First-principles data

r2SCAN predicts that an ordered alloy with Os on 1 of 16 Mo sites in Mo in Im-3m (neutral Mo15Os cell of symmetry Pm-3m, in tension along [100], other stresses relaxed) has a bond length d of the most stretched Mo–Mo pair at a tensile strain of 11.2% of 3.535 Å, a bond length d of the most stretched Mo–Mo pair at a tensile strain of 12.5% of 3.581 Å, a bond length d of the most stretched Mo–Mo pair at a tensile strain of 13.8% of 3.624 Å and a bond length d of the most stretched Mo–Mo pair at a tensile strain of 15% of 3.642 Å.